First-principles data

| Compound | Symmetry | Case | Method | Remark | Result |
|---|---|---|---|---|---|
| tetragonal vanadium trialuminide | I4/mmm | D022 structure, shear on the (010) plane in the [100] direction, remaining stresses relaxed to zero | r²SCAN | - | Al–Al distance for the most elongated Al–Al neighbor pair under 17.5% shear strain 2.937 Å; Al–Al distance for the most elongated Al–Al neighbor pair under 21% shear strain 3.006 Å; Al–Al distance for the most elongated Al–Al neighbor pair under 24.5% shear strain 3.077 Å; Al–Al distance for the most elongated Al–Al neighbor pair under 28% shear strain 3.149 Å; Al–Al distance for the most elongated Al–Al neighbor pair under 31.5% shear strain 3.221 Å |
| trigonal Al$_3$Ni$_2$ | P$\bar{3}$m1 | D5₁₃ structure, (0001)[$\bar{1}$2$\bar{1}$0] shear, all other stress components relaxed | r²SCAN | the indices depend on the axes' setting, which may be turned 180° about c from the usual one | Al–Al distance for the most elongated Al–Al neighbor pair under 17.5% shear strain 3.067 Å; Al–Al distance for the most elongated Al–Al neighbor pair under 19.2% shear strain 3.171 Å; Al–Al distance for the most elongated Al–Al neighbor pair under 20.1% shear strain 3.237 Å; Al–Al distance for the most elongated Al–Al neighbor pair under 21% shear strain 3.343 Å |